Q: What does HSE06 on r2SCAN geometries give for a Ga atom (bonded to 4 O; 2.64 Å from the defect) at an O vacancy holding one H (charge +1; as H on metal; the missing O was bonded to 1 Ga and 2 Zn; nearest metals Zn at 1.7 Å, Zn at 1.8 Å, Ga at 2.6 Å, Zn at 3.1 Å and Ga at 3.2 Å) in amorphous phase of In-Ga-Zn-O with 1:1:2 cation stoichiometry (remark: such values missed their lab check; a learned potential made the glass)?
A: The quadrupole interaction constant C_Q of the ⁷¹Ga nucleus is 22.9 MHz.

Q: What does r2SCAN meta-GGA give for an O atom (bonded to 1 In, 1 Ga and 2 Zn; 3.88 Å from the defect) at interstitial H (charge +1; as a hydroxyl; nearest metals Zn at 2.2 Å, Ga at 2.4 Å, Zn at 2.4 Å, In at 2.6 Å and In at 2.8 Å) in amorphous phase of In-Ga-Zn-O with 2:1:1 cation stoichiometry (remark: such values missed their lab check; a learned potential made the glass; the sign means little, as η is near 1)?
A: The oxygen-17 quadrupolar coupling C_Q is -2.52 MHz and the asymmetry parameter η of the electric field gradient tensor is 0.90.

Q: What does ωB97M-V//r2SCAN+rVV10 give for the reaction Cl* + H* → HCl(g) (recombinative desorption) at neighbouring atoms of two dimers in one row (Si-Cl and Si-H) on otherwise H-covered Si(001)-2×1, with one Sb atom as the first atom's partner in its dimer (no H on Sb, 2.36 nm² cell) (remark: not checked against measurements)?
A: The energy change of reaction, final state = separated products is 3.55 eV.

Q: What does rev-vdW-DF2//r2SCAN+rVV10 give for the reaction N-H* + Hf(NMe2)4 → N-Hf(NMe2)3* + HNMe2 (Hf(NMe2)4 = tetrakis(dimethylamido)hafnium) at a full inhibitor layer of HCOOH (bound by HCOOH + NH2* → CHO2* + NH3; 4.3 per nm²), less one molecule per cell, on amorphous Si3N4 with 4.3×10¹⁴ cm⁻² NH2 and 4.3×10¹⁴ cm⁻² NH (supercell area of 1.16 nm²) (remark: not checked against measurements; its edge-sharing tetrahedra may be unusually reactive; one patch of a glass that a learned potential made; other bonds change too; the separated products may be too high; the slab has a lower form)?
A: The ΔE_rxn (separated reactants → separated products) is -1.55 eV.

Task: estimate the LAK + Boltzmann transport with a constant mean free path result for orthorhombic molybdenum cobalt boride (Mo3CoB3) (space group Cmcm) (structure optimized with r2SCAN, axes chosen so that c > b > a) (remark: not checked against measurements).
Answer: transverse orbital magnetoresistance ratio averaged over three axes for field times mean free path of 100 T nm 3.9 %, transverse orbital magnetoresistance ratio averaged over three axes for field times mean free path of 1000 T nm 81 %, orbital Δρ/ρ (B ∥ I, three-axis average, Bℓ = 100 T nm) 2.0 % and orbital Δρ/ρ (B ∥ I, three-axis average, Bℓ = 1000 T nm) 28 %

Task: estimate the rev-vdW-DF2 result for a stack of WSe2, MoSe2 and WSe2 (bottom to top) in AbA BaB AbA stacking (sites lettered from the bottom, anions in capitals, strained to a common lattice) (remark: not checked against measurements).
Answer: separation of the closest atomic planes of layers 1 and 2 (numbered bottom to top) 3.169 Å and separation of the closest atomic planes of layers 2 and 3 (numbered bottom to top) 3.169 Å

Q: What does HSE06 ΔSCF give for a Hf atom (bonded to 6 O at 1.99 to 2.36 Å; 2.2 Å into the amorphous HfO2 from the interface) in a stack of GaAs(110) with an overlayer of HfO2 (remark: atoms' shifts narrowly missed their lab check; one small model of the interface; the frozen core made Hf's shifts 21% too large in test molecules)?
A: The Hf 4f core-level shift with respect to the mean binding energy in the a-HfO2 interior is 0.07 eV.

Task: estimate the r2SCAN+rVV10 result for the band of the O-C stretch of CH3 bonded to O (mixed with the Si-O stretch of O bonded to C and Si; skeletal bend at Si bonded to four O; 8 modes per cell) on α-cristobalite SiO2(101) with a surface OCH3 density of 4.9 nm⁻² (simulation cell of 1.6 nm²) (remark: such values missed their lab check in r2SCAN+rVV10).
Answer: ω_harm (lowest mode of the band) 1107 cm⁻¹, highest harmonic frequency in the band 1139 cm⁻¹, harmonic vibrational wavenumber for light polarised along the surface normal 1139 cm⁻¹ and harmonic frequency for in-plane polarization 1131 cm⁻¹

Task: estimate the LC-ωPBE-D3(BJ)/SMD//B3LYP-D4 result for the aqueous reaction H2O2 + SnH3(GeH3) → H2O + SnH3(OGeH3) (undissociated molecules at 1 mol/L in pure water, no explicit solvent) (remark: checked against only a few measurements).
Answer: reaction free energy at 25 °C -330.4 kJ mol⁻¹

Q: What does DFT-LDA give for Be-Si co-doped wurtzite GaN with 25% Be and 25% Si on the cation sites (zero pressure, one Ga24Be12Si12N48 SQS) (remark: not checked against measurements)?
A: The lattice parameter a is 3.011 Å and the unit-cell edge c is 4.902 Å.

Task: estimate the r2SCAN meta-GGA result for an O atom (bonded to 2 In and 1 Ga; 3.00 Å from the defect) at an O vacancy holding one H (charge -1; as H on metal; the missing O was bonded to 2 In and 2 Ga; nearest metals Ga at 1.8 Å, Ga at 2.2 Å, In at 2.3 Å, In at 2.3 Å and Ga at 3.4 Å) in amorphous phase of In-Ga-Zn-O with 4:1:1 cation stoichiometry (remark: such values missed their lab check; a learned potential made the glass; the structure isn't a minimum in HSE06; it may ionize in a larger cell; metals trap two of the electrons, and in HSE06 such forms are almost never as stable as charge +1).
Answer: oxygen-17 quadrupolar coupling C_Q 4.02 MHz and asymmetry parameter η of the electric field gradient tensor 0.16

Q: What does a collision-limit estimate on r2SCAN-D4//PBE0-D3(BJ) give for the gas-phase reaction Si(NH2)(NMe2)3 → Si(NMe2)3 + NH2 (remark: not checked against measurements)?
A: The log10(k∞,max/s⁻¹) at 200 °C is -28.4, the log10(k∞,max/s⁻¹) at 300 °C is -20.2 and the log10(k∞,max/s⁻¹) at 400 °C is -14.4.

Task: estimate the a collision-limit estimate on ωB97M(2)//PBE0-D3(BJ) result for the gas-phase reaction [LuEt3]2 → 2 LuEt3 (remark: not checked against measurements).
Answer: log10(k∞,max/s⁻¹) at 200 °C -5.9, log10(k∞,max/s⁻¹) at 300 °C -1.5 and log10(k∞,max/s⁻¹) at 400 °C 1.7

Task: estimate the r2SCAN meta-GGA result for an O atom (bonded to 4 In; 3.80 Å from the defect) at an O vacancy holding one H (charge +1; as H on metal; the missing O was bonded to 1 In, 1 Ga and 2 Zn; nearest metals Ga at 1.9 Å, Zn at 2.1 Å, Zn at 2.5 Å, In at 2.6 Å and Ga at 3.5 Å) in InGaZnO4 quenched into the amorphous state at 3 K ps⁻¹ (remark: not checked against measurements; a learned potential made the glass; without the cell's charged background, about 0.2 eV higher per unit of positive charge; with the core hole its sign may differ).
Answer: initial-state O 1s core-level shift (CLS) from the mean O binding energy in the defect-free film 0.76 eV and ΔEB(O 1s, initial state) with respect to the same site in the defect-free cell -0.02 eV

Task: estimate the r2SCAN on HSE06 geometries result for the point defect V_Zr in baddeleyite (O2Zr) (charge -3, spin 1/2, about C1 symmetry, nucleus: Zr with 7 O at 1.96 to 2.32 Å, 4.68 Å from the atom with the most spin) (remark: this charge is never the stable one; the isotropic part lacks core polarization; in a test radical the isotropic part was over 25% off the all-electron value).
Answer: Zr-91 spin-dipolar hyperfine constant A_dip (A∥ = A_iso + 2A_dip) -0.42 MHz

Q: What does ωB97M-V//ωB97X-D3(BJ) give for the gas-phase dissociative ionization e⁻ + TeCl(OMe) → TeCl⁺ + OCH3 + 2 e⁻ (remark: not checked against measurements)?
A: The thermochemical threshold Eth(0 K) is 11.02 eV.